CuRh2Al (space group Fm-3m) by LAK → density of states within about 0.2 eV of the Fermi level 0.865 states/eV per atom, mean Fermi velocity 4.047 10⁵ m/s
CrAg3Se4 (space group P-43m) by PBEsol → density of states within about 0.2 eV of the Fermi level 0.481 states/eV per atom, spin polarisation near the Fermi level 66.00 %, shear modulus (Hill average) 7.30 GPa, Young's modulus (Hill average) 19.89 GPa, elastic constant C11 40.58 GPa, elastic constant C12 16.05 GPa
MnRh2Ga (space group Fm-3m), +1.5% [001] uniaxial strain, lateral dimensions fixed by HSEsol → density of states within about 0.2 eV of the Fermi level 0.278 states/eV per atom, spin polarisation near the Fermi level 10.25 %, largest spin moment on one atom 4.182 μB, energy relative to the unstrained cell 2.741 meV/atom, uniaxial stress, positive in tension 4.377 GPa
W2Nb (space group Cmmm) by vdW-DF-cx → density of states within about 0.2 eV of the Fermi level 0.447 states/eV per atom
Sc2N (space group P-3m1) by WC → density of states within about 0.2 eV of the Fermi level 0.957 states/eV per atom, mean Fermi velocity 2.430 10⁵ m/s
Pd8Zn (space group I4/mmm) by PBEsol → density of states within about 0.2 eV of the Fermi level 1.238 states/eV per atom, shear modulus (Hill average) 60.74 GPa, Young's modulus (Hill average) 165.2 GPa, elastic constant C11 300.0 GPa, elastic constant C12 117.3 GPa, elastic constant C13 173.8 GPa
LuO3 (space group Cmcm), +2% biaxial strain in the (001) plane, other dimensions held by r²SCAN → density of states within about 0.2 eV of the Fermi level 1.055 states/eV per atom, energy relative to the unstrained cell 5.570 meV/atom, mean in-plane stress, positive in tension 3.909 GPa
HfNi3Zn4 (space group I4/mmm) by HSE06 → density of states within about 0.2 eV of the Fermi level 0.242 states/eV per atom